DFT results

pentlandite nonacobalt octasulfide / r²SCAN (remark: the magnetic order is undecided) / magnetization M 0.00 μ_B/atom
MgN6Nb3ScV (P6_322, No. 182) / PBEsol / magnetization M 0.09 μ_B/atom